IrIn6 (P4/mmm), -3% biaxial strain in the (001) plane, other dimensions held by mBEEF -> density of electronic states g(E) within roughly 0.2 eV on either side of the Fermi level 0.445 states/eV per atom
monoclinic Ir$_2$Cu$_2$Pt (C2/m, no. 12) by DFT-LDA -> density of electronic states g(E) within roughly 0.2 eV on either side of the Fermi level 0.690 states/eV per atom
tetragonal Mg$_4$RhAg (P4/mmm, no. 123) by PBEsol+SOC -> density of electronic states g(E) within roughly 0.2 eV on either side of the Fermi level 0.284 states/eV per atom
tetragonal Ba$_2$ZnIn (P4/mmm, no. 123) by HSE06 hybrid DFT -> density of electronic states g(E) within roughly 0.2 eV on either side of the Fermi level 0.629 states/eV per atom, ⟨v$_F$⟩ 4.201 10⁵ m/s, arithmetic mean of the Voigt and Reuss shear moduli 15.68 GPa, isotropic Young's modulus in the Voigt–Reuss–Hill (VRH) scheme 37.93 GPa, C$_{11}$ 44.44 GPa, C$_{12}$ 5.93 GPa
orthorhombic TaPd$_2$ (Immm, no. 71), -0.75% uniaxial deformation along [001] by OFR2 -> density of electronic states g(E) within roughly 0.2 eV on either side of the Fermi level 0.584 states/eV per atom, ⟨v$_F$⟩ 5.293 10⁵ m/s, strain energy per atom 0.705 meV/atom, uniaxial normal stress (compression negative) -1.964 GPa
cubic K$_2$TiRuC$_6$ (Fm$\bar{3}$m, no. 225) by BLYP -> density of electronic states g(E) within roughly 0.2 eV on either side of the Fermi level 0.529 states/eV per atom
W2SiGe (Cmmm) by DFT (PBEsol) -> density of electronic states g(E) within roughly 0.2 eV on either side of the Fermi level 0.671 states/eV per atom, ⟨v$_F$⟩ 6.548 10⁵ m/s
LaPt5Al2 (I4/mmm) by SCAN -> density of electronic states g(E) within roughly 0.2 eV on either side of the Fermi level 0.269 states/eV per atom